Calculated properties

We ran DFT-HSE06 on Pd3La2O9 (I23) and found that its calculated bandgap energy is 2.90 eV.
When Al2Ca3F12 (Ia-3d) is calculated with r2SCAN+rVV10, the calculated bandgap energy is 8.52 eV.
When Cd2TeO5 (C2/c) is calculated with DFT-HSE06, the calculated bandgap energy is 2.25 eV.
We ran DFT-r2SCAN on Mo3Li2S4 (R-3) and found that its calculated bandgap energy is 1.63 eV.
We ran DFT-r2SCAN on IrNb (Pmma) and found that its calculated bandgap energy is 0.00 eV. In the lab, IrNb (phase not stated) shows a band gap of 0 eV (a metal, no gap).
We ran an optimally tuned hybrid with spin-orbit coupling on AlCa3NaAs2Se2 (P21/c) and found that its calculated bandgap energy is 2.63 eV.
We ran DD-RSH-CAM on Al2BeSi2O8 (I41/acd) and found that its calculated bandgap energy is 9.86 eV.
We ran DFT-HSE06 on SnMg4Ge11Se24 (P2) and found that its calculated bandgap energy is 1.57 eV.
When ScBaO2F (P4/mmm) is calculated with DFT-HSE06, the calculated bandgap energy is 4.84 eV.
We ran DFT-HSE06 on Y3SbO6 (I213) and found that its calculated bandgap energy is 3.53 eV.
When BOI (Pnma) is calculated with an optimally tuned hybrid with spin-orbit coupling, the calculated bandgap energy is 5.53 eV.
We ran DFT-HSE06 on Ba2SrUO6 (I4/mmm) (no spin) and found that its calculated bandgap energy is 4.22 eV.
When Zr4InN4 (I4/mmm) is calculated with DFT-r2SCAN, the calculated bandgap energy is 0.00 eV.
We ran DFT-r2SCAN on Sr2RuO5 (Pnma) and found that its calculated bandgap energy is 0.26 eV.
We ran DFT-r2SCAN on AlZnIr2 (Fm-3m) and found that its calculated bandgap energy is 0.00 eV.
We ran DFT-HSE06 on Zn4PSeSBr (I-4) and found that its calculated bandgap energy is 2.63 eV.